Calculated properties

## hexagonal Sr-Au compound Sr$_{7}$Au$_{3}$ (space group P6$_{3}$mc), neutral Sr vacancy defect (site 3 of 3), 40-atom simulation cell, Sr-rich chemical potentials
hybrid DFT (HSE06) results
remark: doubtful: it includes the strain energy of another functional's geometry
defect formation energy: 1.01 eV

## Ba2AgZn4Al3 (space group P-4m2), neutral Ag interstitial, 40-atom cell, from the pure elements
DFT-PBEsol results
defect formation energy: 0.91 eV

## trigonal CsRbCd$_{2}$P$_{2}$ (cesium rubidium cadmium phosphide) (space group P-3m1), neutral Cd-on-P antisite defect, 24-atom cell, chemical potentials of the pure elements
DFT (r2SCAN) results
remark: doubtful
defect formation energy: 2.26 eV

## tetragonal ScCo$_{2}$NiC (scandium cobalt nickel carbide) (space group P4/mmm), neutral C vacancy defect, 30-atom cell, chemical potentials of the pure elements
PET-OMat-S (machine-learned potential) results
defect formation energy: -0.25 eV